At the r²SCAN+U+rVV10 level, RbCuFeBr5 [P1] shows an electrons per atom (filled shells, Br 4p) of 5.6 and a band centre from the valence band top (filled shells, Br 4p) of -2.21 eV.

According to r²SCAN+rVV10, BaInBi4 intermetallic [F-43m] has an absorption of a small sphere in water (400 to 700 nm) of 17 μm²/μm³ and an absorption of a small sphere in water (700 to 1350 nm) of 4.0 μm²/μm³.